Computed values

crystal & space group & system & method & remark & defect formation enthalpy ΔHf [eV] \\
\hline
AgPd2La3 & #167 & neutral La vacancy (V_La), 24-atom host supercell, chemical potentials taken from the elemental phases & PBEsol & - & 2.5 \\
BiBa2 & #139 & neutral Bi vacancy (V_Bi), supercell size: 30 atoms, chemical potential limit: Bi-rich & r2SCAN+SOC & doubtful: it includes the strain energy of another functional's geometry & 3.7 \\
La3Y3ScSe8 & R-3m & neutral Y-on-La antisite, 30-atom cell, from the pure elements & PET-OMat-S (machine-learned potential) & - & 0.4 \\
Ti5Ta5Si6 & Amm2 & neutral Ta vacancy (next to 5 Si, 6 Ta and 4 Ti), 32-atom cell, from the pure elements & r2SCAN+SOC & doubtful: it includes the strain energy of another functional's geometry & 3.3 \\
Zr3Se2Te4 & #164 & neutral Se vacancy (V_Se), 36-atom host supercell, chemical potentials taken from the elemental phases & SG4 & doubtful: it includes the strain energy of another functional's geometry & 3.3 \\
Gd2Si2O7 & #14 & neutral O vacancy (V_O) (site 4 of 4), 44-atom host supercell, chemical potentials taken from the elemental phases & HSE06 & doubtful: it includes the strain energy of another functional's geometry & 6.1 \\
TiHfP & #157 & neutral P vacancy (V_P) (next to 6 Hf and 3 Ti), 27-atom host supercell, chemical potentials taken from the elemental phases & r²SCAN & - & 4.8 \\
Ga3AuCa4 & #25 & neutral Ca vacancy (V_Ca) (next to 2 Au and 5 Ga), 32-atom host supercell, chemical potentials taken from the elemental phases & HSE06 & doubtful: it includes the strain energy of another functional's geometry & 2.2 \\
VTiGe & #139 & neutral interstitial N (N_i), 30-atom host supercell, chemical potentials taken from the elemental phases & PBEsol & - & -2.6 \\
RbScS2O8 & P-3 & neutral O vacancy (4-fold site), 36-atom cell, from the pure elements & MACE-MPA-0 (machine-learned potential) & - & 2.5 \\
rock-salt SnAs & - & neutral interstitial H (H_i), supercell size: 32 atoms, chemical potential limit: Sn-rich & PBEsol & doubtful & 0.9 \\
AlIn3AsSb3 & #156 & neutral In-on-Sb antisite defect (In_Sb) (site 3 of 3), 32-atom host supercell, chemical potentials taken from the elemental phases & r²SCAN & - & 1.5 \\